DFT results

- orthorhombic ScBa2TaO6 [No. 38]: TPSS volume 14.2 Å³ per atom
- monoclinic Hf2ZrSe4Te2 [No. 12]: PBE+D3(BJ) volume 25.9 Å³ per atom
- Sn2Ge3Si3 [P3m1]: PET-OMAD-S (machine-learned potential) volume 24.3 Å³ per atom
- tetragonal ordered K0.6Na0.4Br [No. 139]: PBE volume 34.0 Å³ per atom
- Ga5Al2P2As5 [R3m], +1.5% uniaxial strain along [1-100]: GFN1-xTB (tight binding) volume 23.1 Å³ per atom
- hexagonal WSeS [No. 187], -2.25% uniaxial strain along [11-20]: GFN1-xTB (tight binding) volume 17.6 Å³ per atom
- monoclinic Ge2SiN4 [No. 9], at 8 GPa: PET-MAD-S 1.6 (machine-learned potential) volume 10.3 Å³ per atom
- tetragonal PtCoAl4 [No. 123]: MACE-MPA-0 (machine-learned potential) volume 16.1 Å³ per atom
- CaSrHf2O6 [Pmm2]: MACE-MPA-0 (machine-learned potential) volume 14.2 Å³ per atom
- hexagonal TaWS4 [No. 187], +3% biaxial strain in the (0001) plane: rev-vdW-DF2 volume 19.7 Å³ per atom
- hexagonal LaIr3Si2 [No. 191], at 5 GPa: PET-MAD-S 1.6 (machine-learned potential) volume 16.4 Å³ per atom
- hexagonal ordered In0.5Ga0.5S [No. 187]: PBEsol+D3(BJ)-ATM volume 22.6 Å³ per atom